DFT results

formula & space group & system & theory & remark & result \\
\hline
monoclinic ZrO$_{2}$ & P2$_{1}$/c & vacancy-magnesium pair (V$_{\mathrm{O}}$–Mg$_{\mathrm{Zr}}$), charge -2, on the O site with 4 Zr at 2.15 to 2.27 Å, atom: O with 2 Zr at 2.00 to 2.09 Å and 1 Mg at 2.02 Å, 2.0 Å from the defect & r2SCAN & the vacancy's electrons may be shared out unevenly & O Bader charge q (ground state) -1.33 e; change in O Bader charge relative to the perfect crystal -0.03 e \\
monoclinic HfO$_{2}$ & P2$_{1}$/c & sulfur-indium pair (S$_{\mathrm{O}}$–In$_{\mathrm{Hf}}$), +1 charge state, on the oxygen site with 3 hafnium neighbors between 2.04 and 2.14 Å & r2SCAN & - & q$_{Bader}$(O) for one atom 3.2 Å from the defect center -1.34 e; q$_{Bader}$(Hf) for one atom 3.2 Å from the defect center 2.62 e; ⟨q$_{Bader}$⟩ over 3 O atoms at 3.3 Å from the defect centre -1.31 e; ⟨q$_{Bader}$⟩ over 2 O atoms at 3.5 Å from the defect centre -1.31 e; q$_{Bader}$(O) for one atom 3.8 Å from the defect center -1.29 e; q$_{Bader}$(O) for one atom 4.5 Å from the defect center -1.34 e \\
hydroxylated (0001) surface of hexagonal La$_{2}$O$_{3}$ with 10.0 OH groups per nm² & - & surface O atom (bonded to H and 3 La, and to Zr of the adsorbate; donating an H bond to N; 0.1 Å below the adsorbate-free surface's top heavy atom) beside the adsorbed product of the step O-H* + Zr(NMe2)4 → O-Zr(NMe2)3* + HNMe2, areal coverage of 0.83 per square nanometer & r²SCAN on r²SCAN+rVV10 geometries & one of several forms of this termination; the surface is metastable, as it has a lower form; the product may have lower forms; a little less sure, as it converged slowly & Bader atomic charge q(O) in the core-hole final state, hole charge counted -0.87 e \\
hydroxylated α-cristobalite SiO$_{2}$(101) (single silanols, 4.9 OH/nm²) & - & O atom (in C10H24N3O3W; bonded to H and O; accepting 2 H bonds from O, donating an H bond to O) of the adsorbed product of the step O-W(NtBu)2(NMe2)* + O3 → O-W(NtBu)2(NMeCH2-OOOH)* (earlier: W(NtBu)2(NMe2)2 binds at O-H and loses NMe2 as HNMe2), areal coverage of 0.61 per square nanometer & r²SCAN on r²SCAN+rVV10 geometries & the product may have lower forms; less sure, as electrons probably drifted into a level that the hole pulls down & Bader atomic charge q(O) in the core-hole final state, hole charge counted -0.45 e; Bader electron gain ΔN of the adsorbate in response to core ionization (overestimates the transferred charge) 0.14 \\
hydroxyl-covered anatase TiO$_{2}$(001) with a terminal OH density of 4.7 × 10¹⁴ cm⁻² & - & surface O atom (bonded to 2 Ti; 1.5 Å below the adsorbate-free surface's top heavy atom) beside intact adsorbed TiCl4, areal coverage of 0.78 per square nanometer & r²SCAN on r²SCAN+rVV10 geometries & the real surface's full reconstruction is left out; a bond of the surface opens & ground-state q$_{Bader}$(O) -1.06 e; Bader atomic charge q(O) in the core-hole final state, hole charge counted -0.70 e \\
bare (010)-oriented β-Ga$_{2}$O$_{3}$ surface & - & O atom (bonded to H and C, and to Ga of the surface; donating an H bond to O) of intact adsorbed EtOH, areal coverage of 0.73 per square nanometer & r²SCAN on r²SCAN+rVV10 geometries & the surface is metastable, as it has a lower form & ground-state q$_{Bader}$(O) -1.23 e; Bader atomic charge q(O) in the core-hole final state, hole charge counted -0.74 e; Bader electron gain ΔN of the adsorbate in response to core ionization (overestimates the transferred charge) 0.25 \\
hydroxyl-terminated α-Al$_{2}$O$_{3}$(0001) at a bridging OH coverage of 15.3 nm⁻² & - & surface O atom (bonded to H and 2 Al, and to In of the adsorbate; 0.1 Å above the adsorbate-free surface's top heavy atom) beside the adsorbed product of the step O-H* + O-InMe2* → (O)2InMe* + CH4 (earlier: InMe3 binds at O-H and loses Me as CH4), areal coverage of 0.73 per square nanometer & r²SCAN on r²SCAN+rVV10 geometries & the product may have lower forms & ground-state q$_{Bader}$(O) -1.44 e; Bader atomic charge q(O) in the core-hole final state, hole charge counted -0.89 e \\